Simulation summary

HfO2 on Si(001) with a nitrided SiO2 interfacial layer, Hf atom (bonded to 4 O at 1.95 to 2.16 Å and 1 N at 2.04 Å; 0.4 Å into the amorphous HfO2 from the SiO2/HfO2 interface nearest the channel's lower face) in a stack by r²SCAN ΔSCF on HSE06 geometries (remark: atoms' shifts narrowly missed their lab check; one small model of the interface; a final state kept from drawing electrons into an empty level; the frozen core made Hf's shifts 21% too large in test molecules) => Hf 4f chemical shift from the average binding energy in the bulk-like region of the amorphous HfO2 -0.61 eV
Mo(110)/m-HfO2(010)/Mo(110) stack with 5.6 extra O atoms per nm², Hf atom (bonded to 6 O at 2.03 to 2.29 Å; 2.2 Å from the defect's centre; 3.2 Å into the monoclinic HfO2(010) from the electrode's outer plane) at an O vacancy (4.3 Å into the monoclinic HfO2(010) from the electrode's outer plane) in a stack by LAK ΔSCF on r²SCAN geometries (remark: atoms' shifts narrowly missed their lab check; one small model of the interface; a lower structure may be missing; without the defect, a final state screened by an electron from the metal, up to 1 eV under the poorly screened one; the frozen core made Hf's shifts 21% too large in test molecules) => ΔEB(Hf 4f) relative to the same atom in the defect-free system -0.51 eV
monoclinic HfO2(010) between TiN(001) electrodes with 3.7 more O per nm², Hf atom (bonded to 5 O at 1.94 to 2.25 Å and 1 H at 2.21 Å; bonded to the added H; 3.0 Å into the monoclinic HfO2(010) from the electrode's outer plane) at H on O's site (2.0 Å into the monoclinic HfO2(010) from the electrode's outer plane) in a stack by r²SCAN ΔSCF (remark: atoms' shifts narrowly missed their lab check; one small model of the interface; a final state screened by an electron from the metal, up to 1 eV under the poorly screened one; the frozen core made Hf's shifts 21% too large in test molecules) => ΔEB(Hf 4f) relative to the same atom in the defect-free system 0.02 eV
orthorhombic Hf0.5Zr0.5O2(100) on amorphous SiO2, Hf atom (bonded to 6 O at 2.03 to 2.58 Å and 1 N at 2.14 Å; bonded to the added N; 0.8 Å into the orthorhombic Hf0.5Zr0.5O2 from the interface) at an O vacancy with added N (charge +1; 0.6 Å into the orthorhombic Hf0.5Zr0.5O2 from the interface) in a stack by HSE06 ΔSCF (remark: atoms' shifts narrowly missed their lab check; one small model of the interface; the alloy is an ordered stand-in; includes a wider rearrangement of the stack; the frozen core made Hf's shifts 21% too large in test molecules) => Hf 4f core-level binding-energy shift relative to the mean line inside the defect-free orthorhombic Hf0.5Zr0.5O2 0.26 eV
hafnon (hafnium orthosilicate), (Al(Si)–Al(Si)) defect complex, charge 0, atom: Hf with 7 O at 2.04 to 2.19 Å, 3.2 Å from the defect by r²SCAN ΔSCF (remark: such values missed their lab check, which had only other elements; the frozen core may make Hf's shifts 10 to 20% too large) => Hf 4f core-level shift relative to the perfect crystal 0.05 eV, Hf 4f initial-state CLS vs. defect-free bulk 0.02 eV, final-state contribution to the Hf 4f core-level shift relative to the perfect crystal 0.03 eV
β-silicon nitride, (C(Si)–Hf(Si)) defect complex, charge 0, atom: Hf with 5 N at 2.00 to 2.37 Å, part of the defect by PBEsol ΔSCF on r²SCAN geometries (remark: such values missed their lab check, which had only other elements; the frozen core may make Hf's shifts 10 to 20% too large) => Hf 4f core-level binding energy shift relative to substitutional Hf on the Si site in charge state 0 0.29 eV
HfO2/Si(001), Hf atom (bonded to 7 O at 2.06 to 2.23 Å; bonded to the added O; 2.3 Å into the amorphous HfO2 from the interface) at a Si dangling bond (backed by three Si) with added O (charge -1; 0.1 Å into the amorphous HfO2 from the interface) in a stack by HSE06 ΔSCF (remark: atoms' shifts narrowly missed their lab check; one small model of the interface; the frozen core made Hf's shifts 21% too large in test molecules) => ΔEB(Hf 4f) referenced to the average line position inside the a-HfO2 layer without the defect -0.42 eV
amorphous HfO2 on an amorphous InGaZn4O7 substrate, Hf atom (bonded to 6 O at 1.98 to 2.15 Å; 2.5 Å from the defect's centre; 1.2 Å into the amorphous HfO2 from the interface) at an O vacancy with added H (charge +3; 1.0 Å into the amorphous HfO2 from the interface) in a stack by PBEsol ΔSCF on HSE06 geometries (remark: atoms' shifts narrowly missed their lab check; one small model of the interface; includes a wider rearrangement of the stack; atoms move off their sites; the passivant doesn't stay bonded at the defect; the frozen core made Hf's shifts 21% too large in test molecules) => ΔEB(Hf 4f) relative to the same atom in the defect-free system 0.27 eV, Hf 4f initial-state shift referenced to the same atom without the defect 0.23 eV, final-state component of the Hf 4f CLS vs. the same atom in the defect-free cell 0.04 eV
W(110)/m-HfO2(010)/W(110) stack with 5.6 extra O atoms per nm², Hf atom (bonded to 6 O at 2.06 to 2.25 Å and 1 H at 2.15 Å; bonded to the added H; 2.7 Å into the monoclinic HfO2(010) from the electrode's outer plane) at interstitial H (1.3 Å outside the electrode's outer plane) in a stack by r²SCAN ΔSCF (remark: atoms' shifts narrowly missed their lab check; one small model of the interface; without the defect, a final state screened by an electron from the metal, up to 1 eV under the poorly screened one; a final state screened by an electron from the metal, up to 1 eV under the poorly screened one; the frozen core made Hf's shifts 21% too large in test molecules) => ΔEB(Hf 4f) relative to the same atom in the defect-free system 0.19 eV
HfO2 (amorphous) on WS2 (monolayer), Hf atom (bonded to 5 O at 1.92 to 2.17 Å; 2.3 Å from the defect's centre; 6.7 Å into the amorphous HfO2 from the interface) at an O vacancy (charge 0; 5.2 Å into the amorphous HfO2 from the interface) in a stack by r²SCAN ΔSCF on HSE06+D3(BJ) geometries (remark: atoms' shifts narrowly missed their lab check; one small model of the interface; the frozen core made Hf's shifts 21% too large in test molecules) => ΔEB(Hf 4f) referenced to the average line position inside the a-HfO2 layer without the defect -0.50 eV
rhombohedral lanthanum aluminum oxide, (Hf(Al)–N(O)) defect complex, charge +2, atom: Hf with 5 O at 2.01 to 2.03 Å and 1 N at 2.13 Å, part of the defect by r²SCAN ΔSCF (remark: such values missed their lab check, which had only other elements; the frozen core may make Hf's shifts 10 to 20% too large) => Hf 4f core-level binding energy shift relative to substitutional Hf on the Al site in charge state +1 0.22 eV, initial-state component of the Hf 4f XPS chemical shift, referenced to hafnium substituting for aluminum in the +1 charge state 0.34 eV, final-state screening term in ΔEB(Hf 4f) relative to Hf_Al(q = +1) -0.12 eV
amorphous HfO2 on an amorphous Al2O3 substrate, Hf atom (bonded to 1 H at 1.99 Å and 6 O at 2.09 to 2.20 Å; bonded to the added H; 1.4 Å into the amorphous HfO2 from the interface) at an O vacancy with added H (charge -1; 0.3 Å into the amorphous HfO2 from the interface) in a stack by HSE06 ΔSCF (remark: atoms' shifts narrowly missed their lab check; one small model of the interface; includes a wider rearrangement of the stack; the frozen core made Hf's shifts 21% too large in test molecules) => ΔEB(Hf 4f) relative to the same atom in the defect-free system -0.40 eV
HfZrO4 (Pc), Sr on Hf's site next to interstitial H, polar orthorhombic phase, Hf and Zr in alternate (001) planes, charge -3, atom: Hf with 1 H at 2.06 Å and 7 O at 2.10 to 2.35 Å, 2.1 Å from the defect by HSE06 ΔSCF on r²SCAN geometries (remark: such values missed their lab check, which had only other elements; the frozen core may make Hf's shifts 10 to 20% too large) => Hf 4f core-level shift relative to the perfect crystal -0.53 eV